DFT results

Compound	System	Method	Remark	Favored charge state with the Fermi energy at the 4H-SiC VBM [e]	Equilibrium defect charge with EF aligned to the bottom of the conduction band of 4H-SiC [e]
near-interface carbon interstitial in SiO2/4H-SiC(11-20)	2.5 Å deep in a-SiO2 from interface 2, coordination 2 O + 1 Si (q = +2), 2 O + 1 Si (q = -2)	r2SCAN meta-GGA	one site in one model; shallow levels aren't counted; includes a wider rearrangement of the stack; its rebonding leaves an atom further out short of a bond; the defect moves or rebonds away from this site	1	-1